Computed values

According to LDA, B2 LaMg (remark: without LO-TO splitting) has a highest zone-center phonon of 208 cm-1.
According to LAK, Zr4WC5 (space group R-3m) ((0001) plane strained biaxially by +2%, remaining dimensions unchanged) has a density of states within about 0.2 eV of the Fermi level of 0.205 states/eV per atom.
At the MACE-MPA-0 (machine-learned potential) level, Ga2AlC2 (space group I4/mmm) (remark: doubtful: it relaxed to a cell whose proportions differ from the given one's by over 8%) shows a shear modulus (Hill average) of 19.51 GPa, a Young's modulus (Hill average) of 55.36 GPa, an elastic constant C11 of 208.5 GPa, an elastic constant C12 of 16.26 GPa, an elastic constant C13 of 93.09 GPa and an elastic constant C33 of 225.7 GPa.
According to LDA, Pd3AlPb2I2 (space group Imm2) (remark: doubtful: the k-mesh, or the interpolation on it, may be too coarse) has a density of states within about 0.2 eV of the Fermi level of 0.333 states/eV per atom.
According to PET-OMat-S (machine-learned potential), HgZn2PAs (space group P4mm) (remark: doubtful: it includes the strain energy of another functional's geometry) has a formation energy of 0.10 eV/atom.
When unstrained CaH2O2 (CdI2 type, P-3m1) is measured, a = 3.59, c = 4.91 Å. When unstrained CaH2O2 (portlandite, P-3m1) is measured, the density is 2.242 g/cm³. At the PBE+D3(BJ) level, portlandite (CaH2O2) (+1.5% isotropic strain within the (0001) plane) shows a lattice constant a of 3.642 Å, a lattice constant c of 4.717 Å, a density of 2.271 g/cm³, a mean distance to the nearest neighbour of 1.256 Å, a shortest distance from H to its first shell of neighbours of 0.974 Å and a longest distance from H to its first shell of neighbours of 0.974 Å.
According to PBE+U, EuRuSi (space group Pnma) has a magnetic moment of 2.35 μB/atom.
According to PBE, ordered Hf0.4Zr0.2Ti0.4N (space group Cm) has a formation energy of -1.72 eV/atom.
At the r²SCAN level, CdIn2SnO6 (space group P-6m2) (remark: doubtful: it includes the strain energy of another functional's geometry) shows a formation energy of -1.50 eV/atom.
According to PBE, CuSbH4 (space group Cmmm) has a density of states at the Fermi level of 0.200 states/eV per atom.
At the MACE-MPA-0 (machine-learned potential) level, K2HI (space group P4/mmm) (at 1 GPa) shows a volume of 28.9 Å³/atom.
According to mBJ, ordered Cd0.2Zn0.8S (space group P3m1) ((0001) plane strained biaxially by +2%, remaining dimensions unchanged) has an electron effective mass of 0.37 m_e.
According to MACE-MPA-0 (machine-learned potential), AgNiCuAl (space group P4mm) has a lowest optical phonon at the zone centre (negative if imaginary) of 114.9 cm⁻¹.
At the AM05 level, ZrRu2 (space group P63/mmc) shows a density of states within about 0.4 eV of the Fermi level of 1.010 states/eV per atom.
According to CHGNet 0.3.0 (machine-learned potential), ordered Zr0.25Ti0.75O2 (space group Cm) ((010) plane strained biaxially by +3%, remaining dimensions unchanged) has an energy relative to the unstrained cell of 20.55 meV/atom and a mean in-plane stress, positive in tension of 7.881 GPa.
According to TPSS, LiCu2P2 (space group I4/mmm) (remark: doubtful: it includes the strain energy of another functional's geometry) has a formation energy of -0.28 eV/atom.
At the PET-OMAD-S (machine-learned potential) level, Ta2WC3 (space group C2/m) shows a formation energy of -0.39 eV/atom.
According to PBE, Fe4Zr2Ge5 (space group Ibam) has a formation energy of -0.32 eV/atom.
According to LDA, Al2CoCu (space group P4/mmm) has a density of states within about 0.2 eV of the Fermi level of 0.481 states/eV per atom and a mean Fermi velocity of 4.462 10⁵ m/s.
At the PBEsol level, BaLaAu10 (space group Pmmm) shows a calculated band gap of 0.00 eV.
At the PW91 level, Ta2NbN3 (space group P3) shows a density of states within about 0.4 eV of the Fermi level of 0.124 states/eV per atom.
At the PBEsol level, Sc2GaAlN4 (space group I4/mmm) shows a density of 4.951 g/cm³, a mean distance to the nearest neighbour of 2.074 Å, a lattice constant a of 4.369 Å and a lattice constant c of 17.05 Å.
According to PBE, ZrSiCSn (space group P3m1) (remark: doubtful: the cell's symmetry or starting geometry may have kept it from a lower structure) has a volume of 19.3 Å³/atom.
According to PBEsol, ordered PdGe0.25Si0.75 (space group R3) has a formation energy of -0.44 eV/atom.